DFT results

* ferroelectric LiTaO3 (R3c), +1.5% uniaxial deformation along [11-20], cell otherwise fixed: r²SCAN (remark: without LO-TO splitting) ω_max(Γ) 912 1/cm
* CoPt2RuSi4 (Pm): MACE-MPA-0 (machine-learned potential) volume 14.1 Å^3/atom
* HfTa2NbC4 (P2/m): GGA-PBEsol formation energy -0.78 eV per atom
* B2AsSb (P3m1), -2.4% biaxial strain parallel to (0001): GW (G0W0@PBEsol) theoretical E_g^dir 2.165 eV
* ordered Li3OCl0.5Br0.5 (P4/mmm), +2% biaxial strain in (001), no Poisson relaxation: r²SCAN strain energy per atom 3.687 meV/atom, avg. in-plane stress (+ = tension) 2.364 GPa
* Bi6Se2Te7 (C2/m): r2SCAN+D3(BJ) hole effective mass (harmonic mean over directions) 0.205 m_0
* EuScAl8 (C2/m), -1.5% uniaxial strain along [010]: LDA unit cell dimension a 12.09 angstrom, lattice parameter b 4.184 angstrom, unit-cell parameter c 7.890 angstrom, theoretical density 3.632 g/cm^3, mean nearest-neighbour (NN) spacing 2.644 angstrom, shortest Eu–neighbor distance in the first coordination shell 3.224 angstrom
* AgCuAuSn (F-43m): r²SCAN ⟨v_F⟩ 11.21 10⁵ m/s
* Ni2GeSi (Pmn21), -3.6% uniaxial strain along [100], other dimensions held: GGA-PBE mean nearest-neighbour (NN) spacing 2.305 angstrom, shortest Ni–neighbor distance in the first coordination shell 2.262 angstrom, maximum distance from Ni to its first-shell neighbors 2.894 angstrom
* Mg5CdO6 (Cm): GGA-PBEsol volume 11.8 Å^3/atom
* ordered Ga0.375Al0.625As (P3m1), -2.4% biaxial strain parallel to (11-20): GGA-PBE hole effective mass (harmonic mean over directions) 0.211 m_0, strain energy per atom 12.05 meV/atom, avg. in-plane stress (+ = tension) -3.392 GPa
* ordered Ba0.5Sr0.5Hg5 (P6/mmm): GGA-PBEsol electronic DOS in a window of about ±0.4 eV centered on the Fermi energy 0.422 states/eV per atom